Within r2SCAN (VASP), Al-site Sc at the (111) ISF in AlN (aluminium nitride) (space group No. 216) (charge 0, relative to its site in the bulk) (remark: not checked against measurements) is found to have a site energy (0.3 Å from the fault's middle towards the cation face, in hexagonal stacking) of -0.055 eV, a site energy (2.2 Å from the fault's middle towards the anion face, in hexagonal stacking) of 0.024 eV, a site energy (2.8 Å from the fault's middle towards the cation face, in cubic stacking) of -0.093 eV, a site energy (4.7 Å from the fault's middle towards the anion face, in cubic stacking) of -0.012 eV and a site energy (12.3 Å from the fault's middle towards the anion face, in cubic stacking) of 0.001 eV.
Within r2SCAN (VASP), interstitial Li at the intrinsic stacking fault on (111) in GaAs (space group F-43m) (charge +1, relative to its lowest site in the bulk on the polar fault's lower-energy side) (remark: not checked against measurements; a relaxation didn't converge; uncertain by about 0.005 eV from the potential step across the fault) is found to have a site energy (1.6 Å from the fault's middle towards the cation face, beside 3 As and 3 Ga) of -0.026 eV, a site energy (1.7 Å from the fault's middle towards the cation face, beside 1 Ga and 1 As) of 0.489 eV, a site energy (3.3 Å from the fault's middle towards the anion face, beside 3 As and 3 Ga) of 0.519 eV, a site energy (4.5 Å from the fault's middle towards the anion face, beside 4 As) of -0.010 eV, a site energy (4.5 Å from the fault's middle towards the cation face, beside 4 Ga and 6 As) of 0.124 eV and a site energy (5.3 Å from the fault's middle towards the cation face, beside 4 As) of -0.008 eV.
Within RPBE on rescaled PBEsol geometries, the solute element Bi at the (110)-oriented free surface of Mo (molybdenum) (space group No. 229) (unreconstructed, with the step along [1-11], on the vicinal (5 4 -1) surface with terraces 11.5 Å wide, one Bi per 8.1 Å of step, relative to Bi in place of a top-layer Mo atom in the terrace's middle) (remark: not checked against measurements; the guest largely left this site as it relaxed) is found to have a site energy (in place of a top-layer Mo atom at the step's foot) of 1.29 eV.
Within PBEsol on rescaled r2SCAN geometries (VASP), scandium on a cadmium site at an I2-type (0001) stacking fault in CdSe (cadmium(II) selenide) (space group No. 186) (charge +1, relative to its site in the bulk on the polar fault's lower-energy side) (remark: not checked against measurements; uncertain by about 0.01 eV from the potential step across the fault) is found to have a site energy (0.4 Å from the fault's middle towards the cation face, in cubic stacking) of 0.060 eV and a site energy (3.1 Å from the fault's middle towards the anion face, in cubic stacking) of 0.026 eV.
O substituting for As at the (111) coherent twin boundary in BAs (boron monoarsenide) (space group No. 216) (a rotation twin, charge +1, relative to its site in the bulk on the polar fault's lower-energy side) was studied in PBEsol on rescaled r2SCAN geometries (VASP) (remark: not checked against measurements; uncertain by about 0.005 eV from the potential step across the fault), where its site energy (1.1 Å from the fault's middle towards the cation face, in hexagonal stacking) equals -0.004 eV and its site energy (1.7 Å from the fault's middle towards the anion face, in cubic stacking) equals 0.058 eV.
Within PBEsol on rescaled r2SCAN geometries (VASP), interstitial He atom at a coherent twin interface on the (111) plane of Al (aluminium) (space group No. 225) (relative to its lowest site in the bulk) (remark: not checked against measurements) is found to have a site energy (0.0 Å from the fault's middle, beside 3 Al) of -0.177 eV.
Within r2SCAN+rVV10 on rescaled PBEsol geometries, the solute element Sn at the (111)-oriented free surface of Co (cobalt metal) (space group No. 225) (unreconstructed, with the B step (close-packed, with a triangular microfacet), on the vicinal (332) surface with terraces 11.3 Å wide, one Sn per 7.3 Å of step, relative to Sn in place of a top-layer Co atom in the terrace's middle) (remark: not checked against measurements) is found to have a site energy (in place of a step-edge Co atom) of -0.45 eV, a site energy (in place of a top-layer Co atom at the step's foot) of 1.60 eV, a site energy (attached to the step as an adatom, with the extra Co atom at the bulk's energy) of -0.06 eV and a site energy (as an adatom on the terrace, with the extra Co atom at the bulk's energy) of 0.49 eV.
Within r2SCAN (VASP), interstitial Cr atom at a coherent twin interface on the (111) plane of Ge (germanium) (space group No. 227) (charge +1, relative to its lowest site in the bulk) (remark: not checked against measurements) is found to have a site energy (0.0 Å from the fault's middle, beside 6 Ge) of -0.071 eV, a site energy (0.0 Å from the fault's middle, beside 2 Ge) of 0.236 eV, a site energy (2.9 Å from the fault's middle, beside 4 Ge) of -0.033 eV and a site energy (3.7 Å from the fault's middle, beside 4 Ge) of -0.013 eV.